orthorhombic hafnium monosilicide in Pnma, lattice fixed to that of TiSi by PBE => mean density of states in a window of roughly ±0.4 eV centred on EF 0.223 states/eV per atom
hexagonal Mo7WN8 in P-6m2, +1% [0001] uniaxial strain by PBE => mean density of states in a window of roughly ±0.4 eV centred on EF 0.399 states/eV per atom
monoclinic NbTaTiN3 in C2/c by rSCAN => mean density of states in a window of roughly ±0.4 eV centred on EF 0.350 states/eV per atom
orthorhombic Ti2ZrHfGe4Si4 in C222, +1.5% [010] uniaxial strain by r2SCAN => mean density of states in a window of roughly ±0.4 eV centred on EF 0.342 states/eV per atom, total energy per atom referenced to zero strain 3.393 meV atom⁻¹, axial stress under uniaxial loading (tensile positive) 4.854 GPa
rhombohedral H3Cu2O3Br in R-3m, lattice fixed to that of H3Cu2O3Cl by rSCAN => mean density of states in a window of roughly ±0.4 eV centred on EF 0.422 states/eV per atom
FeCl2 in C2/m, on the lattice of MnCl2 by r2SCAN (remark: doubtful) => mean density of states in a window of roughly ±0.4 eV centred on EF 0.810 states/eV per atom
TiSn3Se8 in C2/m, +2% biaxial strain in the (100) plane, other dimensions held by LDA => mean density of states in a window of roughly ±0.4 eV centred on EF 0.271 states/eV per atom
monoclinic copper(II) pyroarsenate in C2, under biaxial strain of -2% in the (100) plane by PBE (remark: not the ground state) => mean density of states in a window of roughly ±0.4 eV centred on EF 0.157 states/eV per atom, spin polarization near the Fermi level -1.97 %, largest single-site spin moment (m_max) 0.591 μB, total energy per atom referenced to zero strain 4.219 meV atom⁻¹, mean in-plane stress (negative in compression) -2.605 GPa
trigonal Mo2Nb2SSe7 in P3m1 by LDA (remark: doubtful) => mean density of states in a window of roughly ±0.4 eV centred on EF 0.385 states/eV per atom
CrTiCN in Pmmm by PBEsol => mean density of states in a window of roughly ±0.4 eV centred on EF 0.243 states/eV per atom, largest single-site spin moment (m_max) 2.048 μB
orthorhombic WMo2TiTe8 in Pmm2 by LDA => mean density of states in a window of roughly ±0.4 eV centred on EF 0.423 states/eV per atom
orthorhombic Sn2CdPb3Te6 in Amm2, under biaxial strain of -2% in the (100) plane by PBE (remark: doubtful) => mean density of states in a window of roughly ±0.4 eV centred on EF 0.116 states/eV per atom
tetragonal Zr3NbO8 in I4/mmm, under 1.5 GPa pressure by r2SCAN => mean density of states in a window of roughly ±0.4 eV centred on EF 0.337 states/eV per atom
Cu3Au-type Pt3Mn, FM ordering by r2SCAN => mean density of states in a window of roughly ±0.4 eV centred on EF 0.625 states/eV per atom, spin polarization near the Fermi level 18.80 %, largest single-site spin moment (m_max) 4.118 μB; vs observed: Pt3Mn (Cu3Au type, Pm-3m): ordered moment 3.6 μB (for Mn, 77 K, neutron diffraction and magnetization)
tetragonal Ni4Pd3Ge4Si in I4mm, +2% (001) biaxial strain, out-of-plane dimension fixed by PBEsol => mean density of states in a window of roughly ±0.4 eV centred on EF 0.442 states/eV per atom, total energy per atom referenced to zero strain 10.63 meV atom⁻¹, mean in-plane stress (negative in compression) 6.114 GPa
hexagonal ReMo2NbS8 in P-6m2 by PBE+D3(BJ) => mean density of states in a window of roughly ±0.4 eV centred on EF 0.395 states/eV per atom, spin polarization near the Fermi level 8.98 %, largest single-site spin moment (m_max) 0.357 μB